Simulation summary

Compound; Symmetry; Theory; Formation energy [eV per atom]
CsKTe; R-3m; r2SCAN meta-GGA; -1.22
tetragonal AgBiOSe; P4/nmm; DFT (PBEsol); -0.67